DFT results

ScTlCu2O4 [P-3m1], 1 + 1 superlattice
functional: mTASK
density of states within about 0.4 eV of the Fermi level: 0.355 states/eV per atom

BaLaLuO<sub>2</sub> [P4/mmm], m/n superlattice, m = 1, n = 1
functional: DFT-HSE06
density of states within about 0.4 eV of the Fermi level: 0.485 states/eV per atom

Ta<sub>4</sub>VWMn<sub>2</sub> [P4/mmm], m/n superlattice, m = 2, n = 2
functional: optB88-vdW
density of states within about 0.4 eV of the Fermi level: 0.759 states/eV per atom

Pt<sub>3</sub>Rh<sub>3</sub>Mg<sub>4</sub>In<sub>2</sub> [P4/mmm], m/n superlattice, m = 1, n = 1
functional: DFT-HSE06
remark: doubtful
density of states within about 0.4 eV of the Fermi level: 0.194 states/eV per atom

Sc<sub>3</sub>Ru<sub>2</sub>Fe [P4/mmm]
functional: WC
density of states within about 0.4 eV of the Fermi level: 0.994 states/eV per atom
spin polarisation near the Fermi level: -42.13 %
largest spin moment on one atom: 1.712 μB

MgLa<sub>2</sub>CN [Cmmm], m/n superlattice, m = 1, n = 1
functional: HSEsol
density of states within about 0.4 eV of the Fermi level: 0.341 states/eV per atom

Hf<sub>2</sub>Ga [I4/mcm]
functional: MS-B86bl
density of states within about 0.4 eV of the Fermi level: 1.009 states/eV per atom

TiNb<sub>2</sub>Cd [P4<sub>2</sub>/mmc]
functional: rVV10
density of states within about 0.4 eV of the Fermi level: 1.278 states/eV per atom

Hf3Zr3Pt4Ni2 [Pm], 1 + 1 superlattice
functional: r2SCAN-L
density of states within about 0.4 eV of the Fermi level: 0.719 states/eV per atom

SrIrO<sub>3</sub> [Cmcm]
functional: DFT-HSE06
density of states within about 0.4 eV of the Fermi level: 0.124 states/eV per atom
spin polarisation near the Fermi level: -92.93 %
largest spin moment on one atom: 0.548 μB

Pd<sub>2</sub>Pt<sub>2</sub>CoNi [P2<sub>1</sub>/m], m/n superlattice, m = 2, n = 2
functional: DFT-r2SCAN
density of states within about 0.4 eV of the Fermi level: 0.913 states/eV per atom
spin polarisation near the Fermi level: -60.02 %
largest spin moment on one atom: 2.289 μB

Sc<sub>4</sub>Te<sub>2</sub>SeS [R3m], m/n superlattice, m = 1, n = 1
functional: DFT-r2SCAN
density of states within about 0.4 eV of the Fermi level: 0.411 states/eV per atom

Y<sub>4</sub>PdPtAl<sub>2</sub> [Pmm2], m/n superlattice, m = 1, n = 1
functional: HSE12
density of states within about 0.4 eV of the Fermi level: 0.612 states/eV per atom

Zr<sub>4</sub>TeSe [C2/m]
functional: DFT-r2SCAN
density of states within about 0.4 eV of the Fermi level: 0.542 states/eV per atom

NiZnGa [P4<sub>2</sub>/mmc]
functional: SCAN+rVV10
density of states within about 0.4 eV of the Fermi level: 0.350 states/eV per atom

BaPtGaSnGe [Amm2], m/n superlattice, m = 2, n = 2
functional: DFT-PBEsol
density of states within about 0.4 eV of the Fermi level: 0.356 states/eV per atom

Sc<sub>2</sub>AsSb [R-3m]
functional: DFT (LDA)
density of states within about 0.4 eV of the Fermi level: 0.223 states/eV per atom

TiPtGeSi [Pm]
functional: DFT (LDA)
density of states within about 0.4 eV of the Fermi level: 0.572 states/eV per atom

CaYSeS [P4mm], m/n superlattice, m = 4, n = 4
functional: DFT-HSE06
density of states within about 0.4 eV of the Fermi level: 0.260 states/eV per atom

YCu<sub>3</sub>AsP [P-3m1], m/n superlattice, m = 2, n = 2
functional: DFT-PBEsol
density of states within about 0.4 eV of the Fermi level: 0.129 states/eV per atom

La<sub>2</sub>Ir<sub>2</sub>Zn [Immm]
functional: DFT-r2SCAN
density of states within about 0.4 eV of the Fermi level: 0.589 states/eV per atom

Cs<sub>5</sub>KAs<sub>2</sub> [P-6m2]
functional: TM
density of states within about 0.4 eV of the Fermi level: 0.582 states/eV per atom

TaSi<sub>2</sub> (tantalum disilicide) [Fddd]
functional: r2SCAN+D3(BJ)+SOC
density of states within about 0.4 eV of the Fermi level: 0.258 states/eV per atom

TiNbFe3Pt3 [Pmm2], 1 + 1 superlattice
functional: DFT-r2SCAN
remark: doubtful
density of states within about 0.4 eV of the Fermi level: 0.512 states/eV per atom
spin polarisation near the Fermi level: -67.24 %
largest spin moment on one atom: 2.731 μB

ScRh<sub>2</sub>NiB [P4/mmm]
functional: DFT-r2SCAN
remark: doubtful: the average over energy may be far from the value at the Fermi level itself, and can even change the other way
density of states within about 0.4 eV of the Fermi level: 0.152 states/eV per atom

Nb<sub>2</sub>NiPtGe<sub>2</sub> [P2<sub>1</sub>/c], m/n superlattice, m = 2, n = 2
functional: DFT-r2SCAN
density of states within about 0.4 eV of the Fermi level: 0.551 states/eV per atom

Pt10SnPb [Pmmm], 1 + 1 superlattice
functional: DFT-HSE06
density of states within about 0.4 eV of the Fermi level: 0.623 states/eV per atom

CaMgLa<sub>2</sub>Ga<sub>8</sub> [P-4m2], m/n superlattice, m = 2, n = 2
functional: DFT-r2SCAN
density of states within about 0.4 eV of the Fermi level: 0.483 states/eV per atom

LuScMn2Ru2Si2Ge2 [C222], 1 + 1 superlattice
functional: DFT-HSE06
density of states within about 0.4 eV of the Fermi level: 0.293 states/eV per atom
spin polarisation near the Fermi level: 4.44 %
largest spin moment on one atom: 3.644 μB

Cr<sub>10</sub>SnGe [Cmmm], m/n superlattice, m = 1, n = 1
functional: TPSS
density of states within about 0.4 eV of the Fermi level: 0.701 states/eV per atom

In3Ga3As2Sb4 [C222], 1 + 1 superlattice
functional: HSE12
density of states within about 0.4 eV of the Fermi level: 0.323 states/eV per atom

HfSc2Au [P4/mmm]
functional: DFT-PBEsol
density of states within about 0.4 eV of the Fermi level: 1.092 states/eV per atom